crystal	functional	remark	result
amorphous Al61Mg17P14Si8 oxide	r²SCAN with HSE06's shift	a learned potential made the glass	calculated Tauc gap 5.90 eV; refractive index at 633 nm 1.628
amorphous Si83Zr17 oxynitride with 81% N	r²SCAN with HSE06's shift	a learned potential made the glass	calculated Tauc gap 3.70 eV; refractive index at 633 nm 2.086
amorphous Fe48Co22Si19P11	r2SCAN	a learned potential made the glass	density 7.009 g/cm³; mean coordination 12.1; mean bond length 2.533 Å; formation energy -0.158 eV/atom
amorphous Al2O3-MgO (molar ratio 34.2:65.8)	r²SCAN+rVV10	a learned potential made the glass	density 2.995 g/cm³; Young's modulus 136 GPa; mean coordination of the cations 4.55; mean bond length 1.910 Å; formation energy -3.08 eV/atom
amorphous CaO-SiO2-Al2O3 (molar ratio 48:37.7:14.3)	r2SCAN	a learned potential made the glass	static dielectric constant 8.63
amorphous As11Se75Te14	r²SCAN with HSE06's shift	a learned potential made the glass; this method failed a lab check: Tauc gap, between like materials	calculated Tauc gap 1.10 eV
amorphous Zr78Nb22	r2SCAN	a learned potential made the glass	density 6.847 g/cm³; mean coordination 12.4; mean bond length 3.165 Å; formation energy 0.150 eV/atom
amorphous Ta2O5-ZrO2 (molar ratio 33.3:66.7)	r2SCAN	a learned potential made the glass	static dielectric constant 21.7
amorphous Te58S34As8	r²SCAN+rVV10	a learned potential made the glass	density 4.760 g/cm³; Young's modulus 18.3 GPa; mean coordination 2.24; mean bond length 2.577 Å; formation energy 0.103 eV/atom
amorphous SiO2-SrO (molar ratio 58:42)	r2SCAN	a learned potential made the glass	formation energy -3.112 eV/atom
amorphous Se68Ge21Te11	r²SCAN with HSE06's shift	a learned potential made the glass	refractive index at 1550 nm 2.635
amorphous La0.69Si0.31O1.31N0.23	r²SCAN with HSE06's shift	a learned potential made the glass	calculated Tauc gap 4.23 eV; refractive index at 633 nm 2.007
amorphous In2O3-SnO2-WO3 (molar ratio 69.5:16.9:13.6)	r²SCAN with HSE06's shift	a learned potential made the glass	calculated Tauc gap 2.57 eV; refractive index at 633 nm 2.116
amorphous Se54Si25S21	r2SCAN	a learned potential made the glass	static dielectric constant 5.65
amorphous Te51Sb25Si13Ge11	r²SCAN with HSE06's shift	a learned potential made the glass	refractive index at 1550 nm 4.411
amorphous Al0.37Si0.37Zr0.15B0.11O1.01N0.5	r2SCAN	a learned potential made the glass	static dielectric constant 8.94
amorphous Si67Sr24B9 oxynitride with 20% N	r²SCAN+rVV10	a learned potential made the glass	mean bond length 1.976 Å; formation energy -2.62 eV/atom
amorphous Si0.57H0.43 (1.790 g/cm3)	r²SCAN with HSE06's shift	a learned potential made the glass; this method failed a lab check: refractive index	refractive index at 633 nm 3.059
amorphous Hf0.74Si0.19Al0.07O0.82N0.76	r2SCAN	a learned potential made the glass	static dielectric constant 18.1
amorphous ZrO2-Al2O3 (molar ratio 79.5:20.5)	r²SCAN with HSE06's shift	a learned potential made the glass	calculated Tauc gap 5.29 eV; refractive index at 633 nm 2.063
amorphous As36S36Ga28	r2SCAN	a learned potential made the glass	static dielectric constant 12.5
amorphous Al2O3-SiO2-Ta2O5 (molar ratio 38.5:46.2:15.4)	HSE06	a learned potential made the glass	calculated gap with tail states 5.02 eV
amorphous Si0.94B0.06O1.53N0.29	r2SCAN	a learned potential made the glass	static dielectric constant 4.44
amorphous Si60H33O7 at 2.113 g/cm³	r2SCAN	a learned potential made the glass	static dielectric constant 11.0